DFT results

compound	symmetry	case	functional	remark	result
bixbyite indium oxide	-	vacancy-mediated F diffusion on the O sublattice, q = +3	DFT-HSE06	The guest and the vacancy have formal charges of one sign, so they may repel, and be kept together only by the definition; this method missed its lab check	activation energy for 3D migration 1.04 eV
BaCaSn2O6	Pmn21	(010) surface, ending in 2 O over BaSn2O	DFT-r2SCAN	-	surface energy per unit area 1.29 J/m²
As1 Sr2	I4/mmm, no. 139	(001) face, top layer Sr, then As	r2SCAN+rVV10	-	outward relaxation of surface Sr atoms relative to the slab center -0.04 Å
Co1 S3 Sb1	Pnma, no. 62	Pr replacing Sb, in the growth that favours it most	r2SCAN with HSE06 band edges	-	defect formation energy of the 0 charge state for EF at the valence band edge 0.71 eV
Ir2 Tm1	Fd3̄m, no. 227	(100) face, top layer a half-occupied layer of Tm, then 2 Ir	DFT-r2SCAN	-	surface energy per unit area 2.17 J/m²
HfZrO₄ (HZO)	P1̄, no. 2	-	DFT-r2SCAN	-	atomisation energy per atom including spin-orbit effects 7.60 eV atom⁻¹
ZnGa2SiAs4	I-42m	O on As's site	DFT-HSE06	-	ε(+/−) − Ev 0.90 eV; Ec − ε(+/−) 0.77 eV
ordered zinc-blende SiGe	-	Mg interstitial migration, q = +2	DFT-r2SCAN	-	activation energy for 3D migration 0.94 eV
B2 Ir6 Sn5	P6̄2m, no. 189	(112̄0) face, top layer Sn₂B₂, then 4 Ir	DFT-r2SCAN	-	WF 4.60 eV
rock-salt GaTe	Fm-3m	(110) surface, ending in half a plane of GaTe over GaTe	DFT-r2SCAN	-	surface energy per unit area 0.35 J/m²
sinoite (disilicon dinitride oxide)	-	N–O defect pair (N(O)–O(N))	DFT-HSE06	-	binding energy Eb (energy released on pairing) for (N(O)–O(N))⁺ formed from N(O)⁰ + O(N)⁺ 0.05 eV; binding energy Eb (energy released on pairing) for (N(O)–O(N))⁰ formed from N(O)⁻ + O(N)⁺ 1.05 eV; binding energy Eb (energy released on pairing) for (N(O)–O(N))²⁻ formed from N(O)⁻ + O(N)⁻ 0.12 eV
F6 Ga1 K2 Li1	Fm3̄m, no. 225	Si replacing Ga, in the growth that favours it most	r2SCAN with HSE06 band edges	further charges may be stable	formation energy for EF in the middle of the band gap -1.13 eV